DFT results

Q: What does PBEsol give for BaPbHgO2Cl2 in Cm (at the lattice parameters of BaPbHgO2Br2)?
A: The hole mass (harmonic mean over directions) is 2.317 m_e, the shear modulus (Hill average) is 9.80 GPa, the Young's modulus (Hill average) is 25.04 GPa, the Poisson's ratio (Hill average) is 0.278 and the longitudinal speed of sound in a polycrystal is 2.241 km/s.

Q: What does r2SCAN+D4 give for C14H12F4Br2N2 in P21/c (remark: doubtful: the result may owe much to the strain of another method's geometry)?
A: The hole mass (harmonic mean over directions) is 9.182 m_e.

Q: What does PBEsol+D3(BJ) give for HgCd7S6Se2 in P3m1?
A: The hole mass (harmonic mean over directions) is 0.293 m_e.

Task: estimate the LDA+U+SOC result for BaPrAlO4 in I4mm.
Answer: hole mass (harmonic mean over directions) 1.294 m_e, largest spin moment on one atom 1.831 μB and largest orbital moment on one atom, in size 2.874 μB

Task: estimate the SOGGA11 result for Ba4Sn3O10 in I4/mmm (remark: doubtful).
Answer: hole mass (harmonic mean over directions) 1.459 m_e

Q: What does r²SCAN give for Li3AuI4 in Amm2 (on the lattice of Li3AgI4)?
A: The hole mass (harmonic mean over directions) is 0.747 m_e.

Task: estimate the TPSS result for SnGe3Si6 in I-4m2.
Answer: hole mass (harmonic mean over directions) 0.159 m_e

Q: What does r²SCAN give for BAl2N2As in P3m1?
A: The hole mass (harmonic mean over directions) is 0.313 m_e, the shear modulus (Hill average) is 121.0 GPa, the Young's modulus (Hill average) is 294.8 GPa, the elastic constant C11 is 377.7 GPa and the elastic constant C12 is 94.40 GPa.

Task: estimate the r2SCAN+D3(BJ) result for Pt3PdS8 in R-3m (remark: doubtful).
Answer: hole mass (harmonic mean over directions) 1.917 m_e

Q: What does WC give for K3BSb2 in C2/c?
A: The hole mass (harmonic mean over directions) is 0.661 m_e.

Task: estimate the PBEsol result for Na4CuBr5 in R3m.
Answer: hole mass (harmonic mean over directions) 1.256 m_e

Q: What does LDA give for LaSH in P-6m2 (at a pressure of 9 GPa)?
A: The hole mass (harmonic mean over directions) is 0.374 m_e.